First-principles data

DFT (PBEsol) run on SrAu₂Cu (R-3m, No. 166), (11-20)-oriented surface, 11.1 Å thin film finished: vacuum work function = 3.77 eV
HSE06 hybrid DFT run on TiNb₃Ga₂, film, in (010) orientation,, around 13 Å in thickness, indices relative to the ordered structure's axes, outermost Ga exchanged for Zn finished: vacuum work function = 3.85 eV
r²SCAN+D3(BJ)-ATM run on Zn₂ZrGe₂ (Cmcm, No. 63), (001)-oriented surface, 9.5 Å thin film finished: vacuum work function = 4.52 eV
HSE06 hybrid DFT run on HfZrCN (I-4m2, No. 119), (100)-oriented surface, 11.5 Å thin film (remark: doubtful) finished: vacuum work function = 2.65 eV